DFT results

FTl (#225) by optB86b-vdW -> energy of formation -1.75 eV per atom [measured: formation enthalpy -326 kJ/mol (NaCl type)]
Co₂P (#174) by r²SCAN -> energy of formation -0.40 eV per atom [measured: Co2P (Pnma): formation enthalpy -196 kJ/mol, or -0.677 eV/atom (298 K)]
Ba8Be24O31 (C2) by r²SCAN -> energy of formation -2.87 eV per atom
AgLi₂TaTe₄ (#111) by r²SCAN -> energy of formation -0.60 eV per atom
GePdS₃ (#12) by rev-vdW-DF2 -> energy of formation -0.38 eV per atom
GeInSe₃ (#148) by r2SCAN+rVV10 -> energy of formation -0.52 eV per atom
IrOs₂Re₄ (#194) by r²SCAN -> energy of formation -0.12 eV per atom
Ga₂GeO₅ (#44) by r²SCAN -> energy of formation -1.93 eV per atom
LiNi₂Si (#225) by r²SCAN -> energy of formation -0.48 eV per atom
MgO₃Zn₂ (#44) by HSE06 -> energy of formation -1.92 eV per atom
O₈Sb₃Ta (#2) by r2SCAN+rVV10 -> energy of formation -2.02 eV per atom
A15 SiW₃ by r²SCAN -> energy of formation -0.05 eV per atom
MnGe7O16 (Cmmm) by HSE06 -> energy of formation -1.69 eV per atom
Zr5TiN6 (C2/m) by r²SCAN -> energy of formation -1.91 eV per atom
WRe2C (P3m1) by r²SCAN -> energy of formation 0.00 eV per atom
CaNi₂O₄ (#11) by r²SCAN -> energy of formation -1.75 eV per atom
LaSiN2F (C2221) by r2SCANh -> energy of formation -2.17 eV per atom
Al₂N₄W (#122) by r²SCAN -> energy of formation -1.03 eV per atom
Ge₃Hf₄O₁₆Rb₄ (#7) by r2SCANh -> energy of formation -2.75 eV per atom
Ba4SrFeOs2O12 (P4) by r2SCAN+U -> energy of formation -2.38 eV per atom
Al₂Nb₇Sc₃ (#123) by r²SCAN -> energy of formation -0.13 eV per atom
SiC (Pnnm) by r²SCAN -> energy of formation -0.26 eV per atom [measured: SiC (cubic, beta, F-43m): formation enthalpy -65.3 kJ/mol, or -0.338 eV/atom (298.15 K)]
delta-BrH₄N by rev-vdW-DF2 -> energy of formation -0.53 eV per atom [measured: BrH4N (solid, Pm-3m): formation enthalpy -270.8 kJ/mol (298 K)]
V4Mo2C5 (C2/m) by PBEsol -> energy of formation -0.45 eV per atom
HfS₈Sn₄Ta₃ (#194) by r2SCAN+rVV10 -> energy of formation -1.01 eV per atom
CuGe2O5 (Pmma) by HSE06 -> energy of formation -1.44 eV per atom
B₂MoS₄ (#160) by r2SCAN+rVV10 -> energy of formation -0.69 eV per atom
AlSbO4 (P-421m) by HSE06 -> energy of formation -2.11 eV per atom
BeGa₂O₄ (#122) by r2SCANh -> energy of formation -2.32 eV per atom
BeLiP (#186) by r2SCAN+rVV10 -> energy of formation -0.62 eV per atom
Y4Co3Ga16 (P4/mmm) by r²SCAN -> energy of formation -0.51 eV per atom
AlBa₃N₃ (#12) by r²SCAN -> energy of formation -0.87 eV per atom